DD-RSH-CAM gives substitutional Sn on the Te site (Sn_Te) in ZnTe a distance between Sn and its nearest neighbor Zn in the -1 charge state of 2.53 angstrom, a tin displacement from the lattice site in the -1 charge state of 0.07 angstrom, a distance between Sn and its nearest neighbor Zn in the -2 charge state of 2.50 angstrom and a tin displacement from the lattice site in the -2 charge state of 0.05 angstrom.